Calculated properties

A Fe-on-Al substitution in D03 AlCu₃ (1 of 8 replaced) was studied in GGA-PBEsol (remark: doubtful), where its energy of substitution equals 1.67 eV. Within Stillinger-Weber (force field), Zn₅SSe₂Te₂ (Cm) is found to have a Hill shear modulus of 33.64 GPa, a Young's modulus E in the Hill approximation of 88.83 GPa, a polycrystalline Poisson's ratio ν (Hill average) of 0.320, a polycrystalline P-wave velocity of 4.933 km/s, a transverse sound velocity v_t of the polycrystalline aggregate of 2.537 km/s and a Debye temperature (elastic) of 291.1 K. the (11-20) GaZnRu₂Sc₄ surface (R-3m) (11.4 Å thick film) was studied in GGA-PBEsol, where its work function equals 3.79 eV. the (110) Al₅Ni₂Rh₂Ir surface (P4/mmm) (4.2 Å thick film) was studied in SG4 (remark: doubtful: it includes the strain energy of another functional's geometry), where its γ_surf equals 2.15 J/m^2. In₈TeS₂Se₅ (Pm) was studied in MACE-MPA-0+D3(BJ) (machine-learned potential), where its atomic volume equals 29.9 A^3/atom. Within rev-vdW-DF2, a Ge-on-Si substitution in β-ZrSi (Cmcm) (1 of 12 replaced) (remark: doubtful: it includes the strain energy of another functional's geometry) is found to have an energy of substitution of 0.36 eV. Neutral H at an interstitial site in BeO (P6₃/m) (36-atom simulation cell) was studied in LDA, where its net spin magnetisation per cell equals 1 μB and its maximum local spin moment equals 0.234 μB. Within vdW-DF3-opt1, W₁₅Pd (R-3m) (closely spaced impurity pair) (remark: doubtful: it includes the strain energy of another functional's geometry) is found to have an E(pair) − E(isolated defects) of -0.593 eV.